1. Li10Sr5Ge4SiO20 in C2: r²SCAN mean atomic volume 11.8 Å³/atom
2. sodium gallium aluminum oxide (Na2GaAlO4) in Pc: r2SCAN+rVV10 mean atomic volume 12.5 Å³/atom
3. copper magnesium manganese oxide (CuMg8Mn7O24) in P-1: r2SCAN+U shear modulus G 98 GPa, Young's modulus of elasticity 249 GPa
4. Ta32Se5S8 in Imm2: r2SCAN+rVV10 Wulff shape elongation 1.19, flatness of the equilibrium crystal habit 2.5, relative area of the most exposed facet family in the Wulff construction 61 %, surface energy weighted by Wulff facet area fractions 1.29 J/m2, 5 nm particle formation energy -0.304 eV atom⁻¹, equilibrium crystal shape (ECS) sphericity Ψ 0.77
5. Tm2Be2O5 in P-1, interstitial H: the study of a defect in HSE06 (with r2SCAN's lattice and size correction) (remark: 4f levels left out) donor ionisation energy EC − ED calculated with HSE06 1.85 eV, acceptor transition level of the defect above the valence band maximum (HSE06) 3.83 eV, HSE06-calculated depth ΔE of the deepest defect level from the closer of Ec and Ev 1.85 eV, H⁺ interstitial formation energy at the valence band edge with respect to gas-phase H2 (HSE06 hybrid functional) -2.55 eV
6. AuBe5-type ZrNi5 in F-43m, double counting: fixed, kelvin: 600, wavelength: 633: r2SCAN+DMFT at 600 K with a fixed double counting band gap in the paramagnetic state (DMFT optics) 0.0 eV, reflectance at a wavelength of 633 nm from dynamical mean-field theory 65 %, DMFT absorption coefficient at 633 nm 81.9 per μm, ratio of DMFT to DFT optical spectral weight up to 0.5 eV 93 %, solar absorptivity of the planar metal surface from dynamical mean-field theory 37 %, light transmittance τv (metal film, thickness 10 nm, DMFT) 25 % [measured: ZrNi5 (AuBe5 type, F-43m): band gap = 0 eV (a metal, no gap)]
7. (110)-oriented Mg2Sn3Se5S3 surface in P2_13: r2SCAN+rVV10 specific surface energy 0.53 J/m2
8. Sr2Y2Sc6In4O3 in I4/mmm: r²SCAN mean atomic volume 21.8 Å³/atom